DFT results

Crystal	System	Functional	Remark	Energy barrier for migration along [110] of the pair formed by Mn on a Cu site and a Cu vacancy [eV]	Energy barrier for migration along [-110] of the pair formed by Mn on a Cu site and a Cu vacancy [eV]	Mn interstitial(cy) migration barrier along [110] [eV]	Mn interstitial(cy) migration barrier along [-110] [eV]
Mn diffusion along the coincidence interface of Cu(001) with TiN(001)	matched at 13:9 surface cells, rotated by 33.7°, TiN strained by 1.5% and 1.5%	RPBE	the same calculation in r2SCAN missed its lab check; an idealized interface; may depend on the cell's width	1.14	1.14	1.23	1.23